The reaction O-H* + Ru(EtCp)2 → O-Ru(EtCp)* + EtCpH (Ru(EtCp)2 = bis(ethylcyclopentadienyl)ruthenium) at a full inhibitor layer of 1,3-dimethylimidazol-2-ylidene (bound by IMe + H* → C5H9N2*; 0.7 per nm²) on SiOCH model surface of methylated a-SiO$_2$ (2.8 Si-CH$_3$/nm², 1.4 OH/nm²) (1.45 nm² slab cell, gas phase at 10 Pa) was studied in transition-state theory on ωB97M-V//r2SCAN+rVV10 (remark: not checked against measurements; one patch of a glass that a learned potential made; the slab may have a lower form; with estimated vibrations), where its Arrhenius E$_a$ of the reaction from the adsorbed state at 250 °C equals 2.49 eV, its log k (base 10, k in s⁻¹) for the surface reaction from the adsorbed state at 250 °C equals -10.8, its log10 of the back-reaction rate constant in s⁻¹ at 250 °C equals 5.6, its E$_a$ for desorption of the gaseous product (Arrhenius, 250 °C) equals 1.41 eV, its log10 of the desorption rate constant of the gaseous product in s⁻¹ at 250 °C equals 5.6 and its log10 of the reaction probability per surface collision at 250 °C equals -21.0.